Computed values

r²SCAN gives ordered AgZnAl0.5Ga0.5S3 (P1, triclinic) (remark: without LO-TO splitting) a top zone-centre optical mode of 473 cm-1.
r2SCAN+rVV10 gives SnTi2S6 (C2/m) a mass density of 3.542 g/cm3, a nearest-neighbor distance averaged over all atoms of 2.415 Å, a unit cell dimension a of 12.03 Å, a unit cell dimension b of 3.503 Å, a lattice constant c of 10.06 Å and a β (conventional cell) of 115.9 degrees.
GGA-PBEsol predicts that Ca2Au2PBi (P3m1, trigonal) (at 4 GPa) has a unit cell dimension a of 4.495 Å, a mass density of 9.281 g/cm3, a nearest-neighbor distance averaged over all atoms of 2.783 Å and a mean bond length between the Bi site and its 3 nearest neighbours of 2.749 Å.
EAM (force field) predicts that PtPd6Au (Fm-3m, cubic) has a bulk modulus B_0 of 184 GPa.
PET-OMat-S (machine-learned potential) predicts that Lu4SnC2Bi (P-6m2, hexagonal) has a Hill shear modulus of 54.69 GPa, an E_VRH of 134.5 GPa, an elastic stiffness constant C11 of 164.9 GPa, an elastic stiffness constant C12 of 48.84 GPa, an elastic stiffness constant C13 of 37.47 GPa and an elastic stiffness constant C33 of 168.6 GPa.
r2SCAN+SOC predicts that La2Zr2BiPb (Imma, orthorhombic) (remark: doubtful: it includes the strain energy of another functional's geometry) has a ΔH_mix relative to LaZrBi (P4/nmm) and LaZrPb (P4/nmm) of -3.612 meV per atom.
SevenNet-0+D3(BJ) (machine-learned potential) predicts that SrCaI4 (P2/m) (-2% biaxial strain in the (100) plane) has a mean atomic volume of 40.7 Å3/atom.
HSE predicts that ordered MgSe0.5Te0.5 (P4/mmm, tetragonal) (+1.12% shear strain between [100] and [001]) has a computed minimum direct band gap of 1.615 eV, a strain energy of 0.341 meV per atom and a τ of 0.418 GPa.
GGA-PBEsol gives ScLa2Y (P4/mmm, tetragonal) a softest optical mode frequency at q = 0 (negative if unstable) of -40.12 cm-1.
DFT-LDA predicts that W3TiN4 (Pm, monoclinic) (remark: doubtful: it includes the strain energy of another functional's geometry) has a ΔE_f of -0.77 eV/atom.
optB88-vdW gives Ca3Pd6SnPb2 (Immm, orthorhombic) a DOS within ~0.4 eV of E_F of 0.497 states/eV per atom and a ΔH_mix relative to CaPd2Sn (R-3m) and CaPd2Pb (R-3m) of -10.25 meV per atom.
r²SCAN predicts that Y2Cu3Si (R-3m, rhombohedral) has a ρ × λ parallel to the c axis of 12.18 10⁻¹⁶ Ω m².